DFT results

With HSE06, we obtain for As on Hf's site in monoclinic HfO2 [P21/c] (charge +1) a d(As–O) for the 7th nearest O atom of 2.91 angstrom and a spring constant along the line from arsenic to the 7th closest oxygen atom of -1.7 eV/Å².